DFT results

the reaction Ni(iPr-amd)2* → Ni(iPr-amd)* + iPr-amd* on Ni/Si-terminated NiSi(010) (axes b < a < c), iPr-amd: N,N'-diisopropylacetamidinate / RPBE//rev-vdW-DF2 (remark: the surface itself rearranges; may include a sideways shift of the top layer, which this method favours) / ETS − EIS, with the adsorbed reactant as initial state 0.87 eV
reaction Ir(CH2CHCHCH2)(Cp)* → Ir(CH2CHCHCH2)* + (Cp)* on Ir(211) precovered with 7.7 CO per nm², lateral cell area: 1.82 nm² / optB88-vdW//rev-vdW-DF2 (remark: the same calculation in rev-vdW-DF2 missed its lab check on clean surfaces' barriers; the barrier may be too high, as the path starts above the reactants' lowest state; DFT didn't follow the whole path) / ETS − EIS, with the adsorbed reactant as initial state 2.13 eV / ETS − E(gas-phase reactant) -0.82 eV
reaction Ni(dmap)2* → Ni(CH3N(CH3)CH2C(CH3)O)(dmap)* + H* on Al/Ni-terminated NiAl(110) precovered with 12.2 Al per nm², 1.64 nm² cell, dmap: 1-dimethylamino-2-propoxide / RPBE//rev-vdW-DF2 (remark: only an estimate, as no saddle converged; further bonds break past the saddle) / ETS − EIS, with the adsorbed reactant as initial state 1.34 eV / ETS − E(gas-phase reactant) 0.79 eV
reaction Ru(C2H5)Cp(CO)2* → Ru(C2H5)(CO)2* + (Cp)* on Ru(10-15) precovered with 8.9 NH per nm², lateral cell area: 1.69 nm² / r²SCAN+rVV10//rev-vdW-DF2 (remark: the same calculation in rev-vdW-DF2 missed its lab check on clean surfaces' barriers; the barrier may be too high, as the path starts above the reactants' lowest state; only an estimate, as no saddle converged) / ETS − EIS, with the adsorbed reactant as initial state 2.88 eV / ETS − E(gas-phase reactant) 0.82 eV
the reaction Al(CH3CH(CH2)CH3)I2* → AlI2* + CH3CH(CH2)CH3* on Al/Cu-terminated η2-CuAl(001) (axes b < c < a) / rev-vdW-DF2 (remark: this method missed its lab check) / ETS − EIS, with the adsorbed reactant as initial state 0.60 eV / ETS − E(gas-phase reactant) -1.88 eV
CH₃CH(CH₃)OH(ads) → CH₃C(CH₃)OH(ads) + H(ads) on Mo(110) at an I precoverage of 5.3 nm⁻², lateral cell area: 1.12 nm² / rev-vdW-DF2 (remark: this method missed its lab check on clean surfaces' barriers; the layer rearranges into a higher form than its reference, and a lower one may exist) / ETS − EIS, with the adsorbed reactant as initial state 1.68 eV / ETS − E(gas-phase reactant) 0.95 eV / transition-state energy relative to that on the clean surface, both referenced to the gas phase 1.10 eV
the reaction AlHCl* → AlH* + Cl* on Al-terminated D023-ZrAl3(110) / RPBE//rev-vdW-DF2 / ETS − EIS, with the adsorbed reactant as initial state 0.31 eV
H-transfer step from adsorbed CH₂CNHCH to the Ni(111) surface, CH₂CNHCH* → CH₂CNHC* + H* / optB88-vdW//rev-vdW-DF2 (remark: the same calculation in rev-vdW-DF2 missed its lab check) / ETS − EIS, with the adsorbed reactant as initial state 0.82 eV
reaction Rh(hfac)(CO)2* → Rh(CF3C(O)CC(CF3)O)(CO)2* + H* on Rh(111) precovered with 0.6 hfac per nm², 1.57 nm² cell, hfac: hexafluoroacetylacetonate / optB88-vdW//rev-vdW-DF2 (remark: the same calculation in rev-vdW-DF2 missed its lab check on clean surfaces' barriers) / ETS − EIS, with the adsorbed reactant as initial state 1.43 eV / ETS − E(gas-phase reactant) -1.91 eV / transition-state energy relative to that on the clean surface, both referenced to the gas phase 0.02 eV
decomposition of chemisorbed or physisorbed CH₂OH to surface-bound HCHO and H on Si/Ti-terminated Ti₅Si₃(0001) / optB88-vdW//rev-vdW-DF2 (remark: the same calculation in rev-vdW-DF2 missed its lab check; the program warned about an electronic state) / ETS − EIS, with the adsorbed reactant as initial state 0.60 eV
reaction Al(CH3)2Cl* → Al(CH3)2* + Cl* on Al-terminated RuAl(100) precovered with 1.9 chd per nm², 1.61 nm² cell, chd: 1,3-cyclohexadiene / r²SCAN+rVV10//rev-vdW-DF2 (remark: the same calculation in rev-vdW-DF2 missed its lab check on clean surfaces' barriers) / ETS − EIS, with the adsorbed reactant as initial state 0.69 eV / ETS − E(gas-phase reactant) -1.34 eV
the reaction SiH3Cl* → SiH3* + Cl* on Si-terminated NiSi2(111) precovered with 15.6 Si per nm², 1.15 nm² cell / r²SCAN+rVV10//rev-vdW-DF2 (remark: the same calculation in rev-vdW-DF2 missed its lab check on clean surfaces' barriers) / ETS − EIS, with the adsorbed reactant as initial state 0.79 eV / ETS − E(gas-phase reactant) 0.52 eV / transition-state energy relative to that on the clean surface, both referenced to the gas phase 0.21 eV